First-principles data

We ran SevenNet-0 (machine-learned potential) on intermetallic WRuIrCu [No. 47] and found that its Hill-averaged shear modulus GH is 71.78 GPa, its Hill-averaged Young's modulus is 199.8 GPa, its polycrystalline Poisson's ratio ν (Hill average) is 0.392, its longitudinal sound speed in the polycrystalline material is 5.054 km/s, its transverse elastic wave velocity in the polycrystal is 2.133 km/s and its elastic Debye temperature θD is 296.3 K.
We ran PET-OMAD-S (machine-learned potential) on intermetallic SrYAg2 [No. 123] and found that its Hill-averaged shear modulus GH is 21.47 GPa, its Hill-averaged Young's modulus is 55.52 GPa, its C11 is 68.87 GPa, its C12 is 34.82 GPa, its C13 is 29.65 GPa and its C33 is 76.21 GPa.
We ran LDA on K2TeI4 [No. 139] and found that its Hill-averaged shear modulus GH is 6.53 GPa, its Hill-averaged Young's modulus is 16.92 GPa, its C11 is 37.46 GPa, its C12 is 10.03 GPa and its C13 is 3.94 GPa.
We ran PET-MAD-S 1.6 (machine-learned potential) on CaCdGe (calcium cadmium germanide) [No. 129] and found that its Hill-averaged shear modulus GH is 31.87 GPa, its Hill-averaged Young's modulus is 79.54 GPa, its C11 is 99.72 GPa, its C12 is 20.55 GPa, its C13 is 35.01 GPa and its C33 is 93.32 GPa.
We ran PET-OMat-S (machine-learned potential) on intermetallic MgWRu2 [No. 123] and found that its Hill-averaged shear modulus GH is 98.20 GPa, its Hill-averaged Young's modulus is 247.0 GPa, its C11 is 343.2 GPa, its C12 is 145.3 GPa, its C13 is 87.40 GPa and its C33 is 241.9 GPa.
We ran LDA on chalcopyrite ZnGeSb2 and found that its Hill-averaged shear modulus GH is 30.94 GPa, its Hill-averaged Young's modulus is 78.25 GPa, its C11 is 84.62 GPa, its C12 is 41.40 GPa, its C13 is 40.72 GPa and its C33 is 83.73 GPa.
When intermetallic TiPtCu4 [No. 216] is calculated with PET-OMat-S (machine-learned potential), the Hill-averaged shear modulus GH is 61.59 GPa, the Hill-averaged Young's modulus is 163.7 GPa, the C11 is 246.0 GPa, the C12 is 115.9 GPa, the C44 is 59.40 GPa and the polycrystalline Poisson's ratio ν (Hill average) is 0.329.
We ran SevenNet-0 (machine-learned potential) on intermetallic Ag5Pt [No. 65] and found that its Hill-averaged shear modulus GH is 22.10 GPa, its Hill-averaged Young's modulus is 62.06 GPa, its polycrystalline Poisson's ratio ν (Hill average) is 0.404, its longitudinal sound speed in the polycrystalline material is 3.434 km/s, its transverse elastic wave velocity in the polycrystal is 1.379 km/s and its elastic Debye temperature θD is 179.2 K.
When AgTlSnF6 [P312] is calculated with PBEsol, the Hill-averaged shear modulus GH is 6.20 GPa, the Hill-averaged Young's modulus is 17.14 GPa, the C11 is 45.15 GPa, the C12 is 36.27 GPa, the C13 is 17.57 GPa and the C33 is 20.42 GPa.
We ran SevenNet-0 (machine-learned potential) on Sc6Sn2O [Fm-3m] and found that its Hill-averaged shear modulus GH is 12.62 GPa, its Hill-averaged Young's modulus is 35.93 GPa, its C11 is 83.76 GPa, its C12 is 75.91 GPa, its C44 is 26.11 GPa and its polycrystalline Poisson's ratio ν (Hill average) is 0.424.
When Hf2SnGeO8 [No. 35] is calculated with PET-OMat-S (machine-learned potential), the Hill-averaged shear modulus GH is 96.92 GPa, the Hill-averaged Young's modulus is 249.8 GPa, the polycrystalline Poisson's ratio ν (Hill average) is 0.288, the longitudinal sound speed in the polycrystalline material is 6.448 km/s, the transverse elastic wave velocity in the polycrystal is 3.516 km/s and the elastic Debye temperature θD is 510.8 K.
We ran PET-OMat-S (machine-learned potential) on intermetallic MoAu8 [No. 139] and found that its Hill-averaged shear modulus GH is 18.33 GPa, its Hill-averaged Young's modulus is 52.62 GPa, its C11 is 162.9 GPa, its C12 is 117.9 GPa, its C13 is 128.4 GPa and its C33 is 142.2 GPa.